Simulation summary

Formula, Space group, Case, Functional, Remark, Result
CdHg5Te6, P31m, -, HSE06, -, mean atomic volume 35.3 Å3/atom
CdZn3S2Te2, P3m1, -, HISS+SOC, -, calculated minimum direct band gap 1.290 eV
Ba3Ag3AuIn2, Cm, -, r2SCAN, -, mass density 7.086 g/cc; average distance from each atom to its closest neighbor 3.041 angstrom; a-axis lattice constant 12.20 angstrom; b-axis lattice constant 4.983 angstrom; lattice constant c 9.587 angstrom; angle between the a and c axes of the conventional cell 110.9 °
AgNiPd3Sn, R3m, -, PET-OMat-S (machine-learned potential), -, formation energy -0.08 eV atom⁻¹
MgZrPdAg, F-43m, "Mg_Zr⁰ defect, 32-atom cell, from the pure elements", PBEsol, -, formation energy 0.02 eV
Sn2S3Se, -, "Sb substituting for Se in a sheet, 1 in 6", r2SCAN+D3(BJ)-ATM, doubtful, conduction band minimum below the vacuum level 5.78 eV
BaAgAuF12, Pmm2, -, PET-MAD-S 1.6+D3(BJ) (machine-learned potential), -, mean atomic volume 16.5 Å3/atom
alpha-plumbic oxide, Pbcn, "Ni_Pb defect, 1 in 8", HSE06, doubtful: it includes the strain energy of another functional's geometry, energy of substitution 1.84 eV
Ca4Rh3H12, Im-3m, "N substituting for H (1-fold site), 1 in 24", PBEsol, doubtful, energy of substitution 0.69 eV
Zr3TiNb2Sb2, I4mm, -, r2SCAN+SOC, -, formation energy -0.42 eV atom⁻¹
Mn3Fe4, C2/m, "(100) slab, 8.0 Å film", HSE06, doubtful: it includes the strain energy of another functional's geometry, surface energy σ 0.78 J/m²
Ti6Pt7Al16, Fm-3m, -, r2SCAN, -, density of states within about 0.4 eV of the Fermi energy 0.293 states/eV per atom
Zr3S2Se4, -, "V_Zr⁰ defect (next to 4 S and 2 Se) in a sheet, 27-atom cell, from the pure elements", r2SCAN+rVV10, -, formation energy 7.30 eV
BaOsF6, R-3, "(11-20) slab, 7.5 Å film", r2SCAN, -, total magnetic moment per atom 0.25 Bohr magnetons per atom
orthorhombic antiperovskite Ba3GeO, -, "(001) slab, 14.9 Å film", HSE06, -, ionisation energy 1.74 eV
BaNiO2, Cmcm, "Ir_Ni defect, 12.5% Ir", HSE06, "doubtful: a hybrid seldom loses a moment, so this one has probably kept a false state from its start", calculated widest band gap in the vicinity of the Fermi level 1.402 eV; calculated energy gap between occupied and unoccupied states 0.000 eV; total spin moment per cell 0.000 μ_B; largest local magnetic moment (spin contribution) 0.000 μ_B